First-principles data

Formula, Space group, System, Theory, Remark, Result
ScAuAg, "I4mm, tetragonal", -, r²SCAN+SOC, doubtful: it includes the strain energy of another functional's geometry, ΔHf -0.65 eV atom⁻¹
Ir8SeO15, "R3, rhombohedral", -, DFT-r2SCAN, -, a 7.157 angstrom; unit-cell parameter c 16.60 angstrom
NdRu2Ge2(100), "I4/mmm, tetragonal", film thickness 4.2 Å, DFT-r2SCAN, -, WF 4.28 eV
ilmenite-type NaMnCl3(10-11), -, film thickness 16.2 Å, HSE12s, doubtful: the result may have an error that comes from the set-up or the analysis, maximum site-projected spin moment 4.663 Bohr magnetons
Fe2Pd3Ni, -, "(100) film, t_film ≈ 12 Å, surface ∥ parent {112}_tet, Mn replacing the outermost Fe", BLYP, -, WF 3.65 eV
MoRu4Al3, I4/mmm, "(100) surface, 4.2 Å film", DFT-PBEsol, -, γ_surf 2.65 J m-2
PuOF, P4/nmm, "(100) surface, 9.8 Å film", DFT-r2SCAN, -, electron affinity (EA) 1.78 eV
W2Cr(100), "I4/mmm, tetragonal", film thickness 7.6 Å, DFT-PBEsol, -, calculated band-gap energy 0.00 eV